DFT results

Q: What does r2SCAN give for TiHfSr3O7 (I4mm) (+2% biaxial strain parallel to (110), zero out-of-plane strain)?
A: The electron effective mass m* is 0.74 m0.

Q: What does PBEsol give for K4BiPCl12 (R-3m)?
A: The electron effective mass m* is 1.32 m0.

Task: estimate the PBE result for Cs2Ge2Cl3I3 (P-4m2).
Answer: electron effective mass m* 0.12 m0

Task: estimate the GLLB-SC result for cubic PbHfO3 (Pm-3m).
Answer: electron effective mass m* 0.34 m0

Q: What does PBEsol give for In2GaAlO6 (P-6m2)?
A: The electron effective mass m* is 0.25 m0.

Task: estimate the rev-vdW-DF2 result for W4SSe6Te (Cm) (-0.75% biaxial strain in the (100) plane) (remark: doubtful).
Answer: electron effective mass m* 0.47 m0

Task: estimate the PBE+U result for Mn3LiRbO6 (C2) (remark: doubtful).
Answer: electron effective mass m* 4.31 m0

Q: What does PBE give for TaYO4 (P-4m2) (remark: doubtful)?
A: The electron effective mass m* is 0.68 m0.